First-principles data

| formula | space group | case | method | remark | result |
|---|---|---|---|---|---|
| amorphous In-Ga-Zn oxide (In:Ga:Zn = 3:2:1) | - | In atom (neighbours O at 2.16, 2.24, 2.24, 2.24, 2.26 and 2.40 Å; H at 1.86 Å; nearest metal In at 3.06 Å; 1.86 Å from the defect) at interstitial H (charge -1; as H on metal; nearest metals In at 1.9 Å, In at 1.9 Å, Zn at 2.7 Å, In at 3.2 Å and In at 3.3 Å) | r2SCAN | such values missed their lab check, which had only other elements; a learned potential made the glass; usually not the lowest form at this charge | quadrupole coupling C_Q of ¹¹⁵In -175 MHz; field-gradient asymmetry η 0.45 |
| beta-Si3N4 | P63/m | interstitial Au, net spin 0 μB at charge +1 and 1 μB at charge 0 | HSE06 | such values missed their lab check | relaxation energy (charge +1, from the geometry of charge 0) 0.93 eV; Huang Rhys factor (charge +1, from the geometry of charge 0) 14; effective phonon energy (charge +1, along the +1/0 configuration coordinate) 58 meV; relaxation energy (charge 0, from the geometry of charge +1) 1.00 eV; Huang Rhys factor (charge 0, from the geometry of charge +1) 15; effective phonon energy (charge 0, along the +1/0 configuration coordinate) 57 meV |
| surface-hydroxylated α-Al<sub>2</sub>O<sub>3</sub>(0001) with bridge-bonded OH at an areal density of 15.3 nm⁻² | - | band of the bend of OH bonded to two Al and Hf (the 3rd highest in wavenumber of 3 such; one mode per cell) at the reacting site after the step O-H* + O-HfCl3* → (O)2HfCl2* + HCl (earlier: HfCl4 binds at O-H and loses Cl as HCl), cell covering 1.4 square nanometres | r²SCAN+rVV10 | the product may have lower forms | share of the named motion in the band 74 % |
| amorphous In-Ga-Zn oxide (In:Ga:Zn = 3:1:2) | - | In atom (bonded to 6 O; 3.35 Å from the defect) at interstitial H (charge +1; as a hydroxyl; nearest metals Zn at 2.2 Å, Ga at 2.5 Å, In at 2.6 Å, In at 2.9 Å and In at 2.9 Å) | r2SCAN | such values missed their lab check, which had only other elements; a learned potential made the glass | quadrupole coupling C_Q of ¹¹⁵In -70 MHz; field-gradient asymmetry η 0.74 |